DFT results

formula; space group; system; theory; remark; result
α-cristobalite SiO2(101) with 4.9 single silanols per nm²; -; band of the torsion of OH bonded to Si (one mode per cell) at the reacting site before the step Hf-O-H* + SiCl4 → Hf-O-SiCl3* + HCl (earlier: HfCl4 binds at O-H and loses Cl as HCl, then H2O replaces the grafted group's Cl with OH, releasing HCl (three times)), 1.6 nm² cell; DFT (PBEsol); not checked against measurements; out-of-plane IR intensity per cell 4.4 km/mol
a-InGaZnO (In:Ga:Zn = 2:1:2); -; Ga atom (bonded to 4 O at 1.81 to 1.88 Å), quenched structure 5, no defects; HSE06 on r²SCAN geometries; "such values missed their lab check; a learned potential made the glass"; NQCC C_Q for Ga-71 -15.3 MHz
tungsten mononitride; Pm-3m; chlorine at an interstitial site (Cl_i), lowest-energy site, Cl kicks out N and occupies its site, Cl coordinated by 4 W and 8 N, host N displaced off-lattice, Cl referenced to HCl with H2 as by-product; PBEsol on rescaled r²SCAN geometries; "not checked against measurements; the lowest interstitial has a host atom off its site, which may take a high barrier to reach; in the undisturbed crystal it would dissolve less, bind to vacancies much more strongly and perhaps move faster"; "solution energy E_sol excluding zero-point energy 3.92 eV; heat of solution with the ZPE correction calculated in r2SCAN 3.93 eV"
isolated Sb adatom on Cu(111) at an A step (square microfacet); -; -; transition-state theory on r²SCAN+rVV10; "this method missed its lab check on barriers; the prefactor is assumed, and may be tenfold off"; "exchange rate per path for step descent at 25 °C 7.2e+09 s⁻¹; exchange rate per path for step descent at 100 °C 2.1e+10 s⁻¹; exchange rate per path for step descent at 250 °C 7.4e+10 s⁻¹"
SiHCl3 adsorbed on Si-terminated CoSi2(111) precovered with 16.1 Si per nm²; -; 1.12 nm² cell; r²SCAN+rVV10//rev-vdW-DF2; the same calculation in rev-vdW-DF2 missed its lab check on clean surfaces; "adsorption energy (negative values indicate binding) -0.37 eV; ΔE_ads relative to the clean surface (positive = weaker adsorption) 0.03 eV"
an α-In2Se3-type monolayer of AlGaSe2Te (Se-Al-Te-Ga-Se from the bottom); -; relaxed from a polar start, fourfold metal below and sixfold above; r²SCAN+rVV10; "the polar form is unstable; another form is lower than the polar one"; lattice parameter a 3.856 Å
the reaction Cu(acac)2* + H* → Cu(acac)* + Hacac* on Al-terminated θ-CuAl2(001) precovered with 16.4 H per nm²; -; 1.83 nm² cell, Hacac: acetylacetone (enol), acac: acetylacetonate; RPBE//rev-vdW-DF2; "the surface itself rearranges; the layer rearranges into a higher form than its reference, and a lower one may exist; may include a further rebuilding of the surface; only an estimate, as no saddle converged; further bonds break past the saddle"; reaction barrier referenced to the separately adsorbed reactants 1.90 eV
the gas-phase ligand exchange YCl3 + SiH3N(CH3)2 → Y(N(CH3)2)Cl2 + SiH3Cl; -; -; ωB97X-D3(BJ); -; "r(Y–N) for the bond formed in the first product 2.09 Å; BO_Mayer(Y–N) of the new bond in product 1 1.00; Y Hirshfeld charge (first product) 0.85 e; distance between the newly bonded Si and Cl atoms in the second product 2.05 Å; Mayer bond index for the Si-Cl bond formed in the second product 1.13; partial atomic charge of silicon in the second product (Hirshfeld method) 0.34 e"
a-InGaZnO (In:Ga:Zn = 3:1:2); -; "Ga atom (bonded to 4 O; 3.09 Å from the defect) at interstitial H (charge +1; as a hydroxyl; nearest metals Zn at 2.4 Å, Zn at 2.5 Å, Zn at 2.7 Å, Zn at 2.8 Å and Ga at 3.1 Å)"; LAK on r²SCAN geometries; "such values missed their lab check; a learned potential made the glass"; NQCC C_Q for Ga-71 17.4 MHz
Ru at the coincidence interface of Cu(111) with two sheets of 2H-MoS2; -; one impurity atom per 1.04 nm², near-coincidence match of 19:12 surface cells, in-plane rotation 6.6°, misfit accommodated by straining MoS2 -0.2% and -0.2%; r²SCAN+rVV10; "the same calculation in r2SCAN missed its lab check; an idealized interface, with no sites tried inside the MoS2"; "free-surface minus interface segregation energy per solute atom (Rice-Wang, negative = embrittling), with the solute on the Cu fracture surface 0.59 eV; solute-induced change in work of separation, with the solute on the Cu side after fracture 0.09 J m-2"
GaMe3 adsorbed on AlN(10-10), with one F on each top Al and one H on each top N; -; coverage 1.08 × 10¹⁴ cm⁻², molecular state; RPBE-D3//r²SCAN+rVV10; not checked against measurements; E_ads (negative for stable adsorption) -0.57 eV
Ru(PF3)5 on H-precovered Ru(0001) (7.5 H/nm²); -; slab cell with a surface area of 1.59 nm²; r²SCAN+rVV10//rev-vdW-DF2; the same calculation in rev-vdW-DF2 missed its lab check on clean surfaces; "adsorption energy (negative values indicate binding) -0.82 eV; ΔE_ads relative to the clean surface (positive = weaker adsorption) -0.03 eV"
amorphous In-Ga-O with In:Ga = 1:5; -; "Ga atom (bonded to 4 O; 3.57 Å from the defect) at interstitial H (charge -1; as a hydroxyl; nearest metals Ga at 2.4 Å, Ga at 2.5 Å, In at 2.6 Å, Ga at 3.0 Å and Ga at 3.1 Å)"; HSE06 on r²SCAN geometries; "such values missed their lab check; a learned potential made the glass; metals trap two of the electrons, and in HSE06 such forms are almost never as stable as charge +1"; NQCC C_Q for Ga-71 -17.9 MHz
single interstitial La atom in a-Ir45Ta55; -; largest-void insertion with ionic relaxation, mean of the per-site values; RPBE on r²SCAN geometries; "the same calculation in r2SCAN missed its lab check; a learned potential made the glass; other atoms move most in some hops; some hops end in hardly any well; single hops understate the barrier to diffusion"; activation energy of the lowest-barrier elementary jump 2.15 eV
NbAl3; I4/mmm; K on Nb's site; RPBE on r²SCAN geometries; not checked against measurements; solution energy of K relative to bulk K and bulk Nb 5.47 eV
previously adsorbate-free (110) face of rutile-structure GeO2 loaded with 3.7 HF per square nanometer; -; 1.07 nm² slab cell; r²SCAN+rVV10; sensitive to the slab's thickness; vacuum-level shift ΔE_vac from the unmodified surface, with the slab-interior potential as reference -0.22 eV
nickel disilicide; Fm-3m; bound C–vacancy pair, with the vacancy on the Si site,, C with 4 Si neighbors, one Ni vacates its site to form the antisite Ni_Si; r2SCAN meta-GGA; -; "C vibrational energy ħω (lowest of three modes, frozen host lattice) 71 meV; C vibrational energy ħω (middle of three modes, frozen host lattice) 71 meV; highest vibrational mode energy ħω of C (host atoms fixed) 90 meV"
rhombohedral dibismuth tritelluride; R-3m; vanadium-for-bismuth substitution; r²SCAN+rVV10; -; "shortest V–Te bond length, q = 0 2.80 Å; off-centre displacement of the V atom at charge 0 0.25 Å; shortest V–Te bond length, q = -1 2.85 Å; off-centre displacement of the V atom at charge -1 0.22 Å"
reaction Hf(CH3O)(MeCp)2(CH3)* → Hf(CH3O)(MeCp)2(CH2)* + H* on Hf/N-terminated HfN(100); -; -; RPBE//rev-vdW-DF2; the reactant is unbound in this method, so this means little; activation energy (Ea) relative to the adsorbed reactant state 1.16 eV
β-phase Si3N4(0001) at coverages of 6.0 NH2 nm⁻² and 6.0 NH nm⁻²; -; "reaction N-H* + N-Mg(C5H5)* → (N)2Mg* + CpH (later ligand exchange; following N-H* + MgCp2 → N-Mg(C5H5)* + CpH; the grafted Mg is bonded to one N and two NH2 of the surface), A_cell = 1.50 nm²"; transition-state theory on HSE06-D3(BJ)//r²SCAN+rVV10 with a ωB97M-V cluster correction; "r2SCAN+rVV10 missed its lab check on barriers; the products lie above the transition state"; "log₁₀(k/s⁻¹) for barrier crossing at 100 °C -8.3; log₁₀(k/s⁻¹) for barrier crossing at 200 °C -3.8; log₁₀(k/s⁻¹) for barrier crossing at 300 °C -0.9; log₁₀(k/s⁻¹) for barrier crossing at 400 °C 1.2"
3C-SiC; F-43m; Pt on Si's site, charge +1, 1 unpaired electron, no free-carrier scattering, 1e20 defects/cm³; r²SCAN + T-matrix and Boltzmann transport; "this method missed its lab check on dopants that give free carriers; the defect's scattering is probably a little low; leaves out scattering by the defect's spin or reorientation; rough, as its electronic state depends on the k-points; sensitive to a small gap between the defect's levels"; "mean defect scattering rate of 2 THz phonons 1200 ns⁻¹; mean defect scattering rate of 3 THz phonons 680 ns⁻¹; mean defect scattering rate of 4 THz phonons 630 ns⁻¹; mean defect scattering rate of 6 THz phonons 250 ns⁻¹; mean defect scattering rate of 8 THz phonons 140 ns⁻¹; mean defect scattering rate of 12 THz phonons 100 ns⁻¹"
(10-14) facet of FeCl2; -; reaction Fe(hfac)2* → Fe vacancy + Fe(hfac)2(g) at a top Fe atom (originally bonded to 5 Cl), 1.50 nm² slab cell; rev-vdW-DF2//r²SCAN+rVV10; "not checked against measurements; includes a rearrangement of the surface; its electronic state is in doubt; the vacancy's form may be peculiar to r2SCAN+rVV10"; E_des of the etch product 0.19 eV
amorphous GaF3; -; reaction Ga* + 3 F* + PMe3(g) → Ga vacancy + GaF3(PMe3)(g) at a top Ga atom (originally bonded to 5 F), 1.39 nm² cell; r²SCAN+rVV10; "not checked against measurements; one site of one small amorphous model"; energy of the overall reaction per atom removed 1.26 eV
the aqueous equilibrium [Hf(C4H4O6)(H2O)6]²⁺ ⇌ [Hf(C4H3O6)(H2O)5]⁺ + H2O + H⁺; -; ligand, in any protonation state: L-tartrate; PBE0-D3(BJ)/SMD//B3LYP-D4 with 12 explicit outer waters; "the same calculation in ωB97M-V/SMD missed its lab check; the method's mean absolute error on like measurements is 2.2 log units"; pKa (25 °C) -3.5
an intermediate of the gas-phase ligand exchange IrF6 + Al(N(CH3)2)3 → Ir(N(CH3)2)F5 + Al(N(CH3)2)2F; -; quartet, whose only reacting bonds are the old Al-N and the new Al-F; r²SCAN-D4//ωB97X-D3(BJ); "not checked against measurements; spin-contaminated; strong spin-orbit coupling is left out"; ΔH(298 K) relative to separated reactants -360.1 kJ/mol
bare monoclinic HfO2(001); -; "C atom (bonded to 3 H and Si; one of 3 alike) of intact adsorbed SiMe3(NMe2), coverage 0.95 per nm²"; PBEsol ΔSCF on r²SCAN+rVV10 geometries; "its lab check passed, but had no case like this; the surface is metastable, as it has a lower form; a bond of the surface opens"; C 1s BE (vs. E_vac of the adsorbate-free surface, one-point calibration to experiment) 289.67 eV
aqueous reduction reaction [Fe(C3H4N2)(H2O)5]³⁺ + e⁻ ⟶ [Fe(C3H4N2)(H2O)5]²⁺; -; ligand, in any protonation state: pyrazole; PBE0-D3(BJ)/SMD//B3LYP-D4 with no outer waters and a literature proton hydration energy; "the same calculation in ωB97M-V/SMD missed its lab check; the method's mean absolute error on like measurements is 0.38 V"; E° vs SHE 1.54 V
12.5 cat.% Al-doped tetragonal (P42/nmc) ZrO2 with charge-compensating vacancies on 3.12% of the oxygen sites and the dopants filling consecutive cation planes perpendicular to the c axis of the polar phase; -; unstrained Zr28Al4O62 supercell; HSE06 hybrid DFT; "not checked against measurements; the tetragonal cell is distorted, and is tetragonal only on average"; theoretical band-gap energy (counting any defect levels) 5.65 eV
(21-31) twin boundary in hcp titanium; -; -; RPBE; "not checked against measurements; may depend on the cell's size; the boundary is a wide layer"; work of separation, W_sep 3.10 J m-2
elemental silicon-I; -; substitutional gold complexed with manganese at an interstitial site (Au_Si–Mn_i), charge +1, spin 3/2, about C3v symmetry, nucleus: Si with 4 Si at 2.33 to 2.36 Å, 6.01 Å from the atom with the most spin, mean of 3 alike; DD-PBE0 on HSE06 geometries; "may be spin-contaminated; sensitive to the k-mesh"; N↑ − N↓ in the atom's Voronoi cell -0.018 electrons
reaction Rh(EtCp)(cod)* → Rh(cyclo[CCH2CH2CHCHCH2CH2CH])(EtCp)* + H* on Rh(100); -; cod: 1,5-cyclooctadiene; optB88-vdW//rev-vdW-DF2; "the same calculation in rev-vdW-DF2 missed its lab check; an adsorbed state has a lower form, perhaps behind a barrier; the path may rise further; only an estimate, as no saddle converged; further bonds break past the saddle"; activation energy (Ea) relative to the adsorbed reactant state 0.12 eV
pristine W(110); -; "Al atom (in AlCl2; bonded to 2 Cl, and to 4 W of the surface) of the adsorbed product of the step AlCl3 → AlCl2* + Cl*, adsorbate coverage of 0.88 per nm²"; r²SCAN ΔSCF on r²SCAN+rVV10 geometries; "its lab check passed, but had no case like this; its calibration, in a metal, may not carry over; the product may have lower forms"; Al 2p3/2 core-level binding energy relative to EF (calibrated against one experimental peak) 72.98 eV